DFT results

We ran r2SCAN meta-GGA on AlAuBa in P4/nmm, #129 and found that its mean imaginary part of the interband dielectric function from 800 to 2500 nm is 22.

We ran r2SCAN meta-GGA on SnAl5SrBa4 in P-6m2, #187 and found that its mean imaginary part of the interband dielectric function from 800 to 2500 nm is 22.

We ran r2SCAN meta-GGA on MgZrAu in P63/mmc and found that its mean imaginary part of the interband dielectric function from 800 to 2500 nm is 26.

We ran r2SCAN meta-GGA on PdIr2Rh3 in P4/mmm, #123 and found that its mean imaginary part of the interband dielectric function from 800 to 2500 nm is 94.

We ran r2SCAN meta-GGA on Al7Ga2Mo2 in C2/m, #12 and found that its mean imaginary part of the interband dielectric function from 800 to 2500 nm is 21.

We ran r2SCAN+rVV10 on Zr2SiAsSe2 in P-4m2, #115 and found that its mean imaginary part of the interband dielectric function from 800 to 2500 nm is 13.

We ran r2SCAN meta-GGA on AlHf4C3 in P6_3/mmc, #194 and found that its mean imaginary part of the interband dielectric function from 800 to 2500 nm is 23.

When Ga8Ir3La3 in Immm, #71 is calculated with r2SCAN meta-GGA, the mean imaginary part of the interband dielectric function from 800 to 2500 nm is 29.

We ran r2SCAN+rVV10 on ordered Zr0.5Ti0.5Bi2 in I422, #97 and found that its mean imaginary part of the interband dielectric function from 800 to 2500 nm is 41.

When Zn2Mn in I4/mmm, #139 is calculated with r2SCAN meta-GGA, the mean imaginary part of the interband dielectric function from 800 to 2500 nm is 16.

We ran r2SCAN meta-GGA on MoB2 in P6_3/mmc, #194 and found that its mean imaginary part of the interband dielectric function from 800 to 2500 nm is 44.

We ran r2SCAN+rVV10 on BaAu4Bi2 in I4/mmm and found that its mean imaginary part of the interband dielectric function from 800 to 2500 nm is 33.